DFT results

| formula | case | theory | remark | result |
|---|---|---|---|---|
| low-cristobalite SiO2 (101) facet terminated by single silanols at 4.9/nm² | C atom (in C8H13HfO; bonded to 3 H and C) of the adsorbed product of the step O-H* + Hf(MeCp)2Me(OMe) → O-Hf(MeCp)Me(OMe)* + MeCpH, adsorbed at a surface density of 0.61 × 10¹⁴ per cm² | HSE06 ΔSCF on r2SCAN+rVV10 geometries | not checked against measurements; the product may have lower forms | core-level C 1s binding-energy shift (relative to C bonded to 3 H and C in gaseous Hf(MeCp)2Me(OMe)) 0.44 eV |
| OH-terminated m-HfO2(-111) (terminal OH: 2.3 nm⁻², bridging OH: 2.3 nm⁻²) | C atom (bonded to 3 H and O; one of 4 alike) of intact adsorbed Hf(OMe)4, adsorbed at a surface density of 0.76 × 10¹⁴ per cm² | PBEsol ΔSCF on r2SCAN+rVV10 geometries | not checked against measurements; a bond of the surface opens | core-level C 1s binding-energy shift (relative to C bonded to 3 H and O in gaseous Hf(OMe)4) -0.86 eV |
| bare Mo(110) surface | C atom (in C6H5CoO; bonded to H, 2 C and Co; one of 5 alike) of the adsorbed product of the step CoCp(CO)2 → Co(C5H5)(CO)* + CO*, adsorbed at a surface density of 0.89 × 10¹⁴ per cm² | r2SCAN ΔSCF on r2SCAN+rVV10 geometries | not checked against measurements; the product may have lower forms | core-level C 1s binding-energy shift (relative to C bonded to H, 2 C and Co in gaseous CoCp(CO)2, after adding the adsorbate-free surface's work function) -1.47 eV; initial-state part of the C 1s shift (relative to C bonded to H, 2 C and Co in gaseous CoCp(CO)2, after adding the adsorbate-free surface's work function) 0.69 eV; final-state (screening) part of the C 1s shift (relative to C bonded to H, 2 C and Co in gaseous CoCp(CO)2, after adding the adsorbate-free surface's work function) -2.16 eV |
| OH/H-terminated Si(100)-(2×1) (one of each per dimer, all OH on the same side of the dimer row) | C atom (in C3H6O2; bonded to 3 H and C) of reacted EtCOOH (inserted into a surface Si-Si bond), adsorbed at a surface density of 0.85 × 10¹⁴ per cm² | HSE06 ΔSCF on r2SCAN+rVV10 geometries | not checked against measurements; other products may be lower | core-level C 1s binding-energy shift (relative to C bonded to 3 H and C in gaseous EtCOOH) -1.63 eV |
| Al2O3(0001) (α phase, clean surface) | C atom (in CH3; bonded to 3 H, and to Al of the surface) of reacted ZnMe2 (split into CH3Zn (on O) and CH3 (on Al)), adsorbed at a surface density of 0.73 × 10¹⁴ per cm² | HSE06 ΔSCF on r2SCAN+rVV10 geometries | not checked against measurements; other products may be lower | core-level C 1s binding-energy shift (relative to C bonded to 3 H and Zn in gaseous ZnMe2) -2.07 eV |
| (2×2)-O_fcc/Ir(111) at θ_O = 0.25 | C atom (bonded to 3 H and C; one of 2 alike) of intact adsorbed acetone, adsorbed at a surface density of 0.98 × 10¹⁴ per cm² | r2SCAN ΔSCF on r2SCAN+rVV10 geometries | not checked against measurements | core-level C 1s binding-energy shift (relative to C bonded to 3 H and C in gaseous acetone, after adding the adsorbate-free surface's work function) -0.67 eV; initial-state part of the C 1s shift (relative to C bonded to 3 H and C in gaseous acetone, after adding the adsorbate-free surface's work function) 1.53 eV; final-state (screening) part of the C 1s shift (relative to C bonded to 3 H and C in gaseous acetone, after adding the adsorbate-free surface's work function) -2.20 eV |
| bare Ru(0001) surface | C atom (bonded to 2 O and C, and to Ru of the surface) of intact adsorbed CF3COOH, adsorbed at a surface density of 0.99 × 10¹⁴ per cm² | PBEsol ΔSCF on r2SCAN+rVV10 geometries | not checked against measurements | core-level C 1s binding-energy shift (relative to C bonded to 2 O and C in gaseous CF3COOH, after adding the adsorbate-free surface's work function) -4.70 eV |
| heterostructure of SiO2 on 4H-SiC with (11-20) substrate orientation | C atom (bonded to 4 Si at 1.85 to 1.92 Å; 3.1 Å from the defect's centre; 5.3 Å into the 4H-SiC from the interface) at a C vacancy (charge +2; 3.8 Å into the 4H-SiC from the interface) in a stack | PBEsol ΔSCF on HSE06 geometries | atoms' shifts narrowly missed their lab check; one small model of the interface | core-level C 1s binding-energy shift (relative to the mean line inside the 4H-SiC without the defect) 0.96 eV; initial-state part of the C 1s shift (relative to the mean line inside the 4H-SiC without the defect) 1.10 eV; final-state (screening) part of the C 1s shift (relative to the mean line inside the 4H-SiC without the defect) -0.14 eV |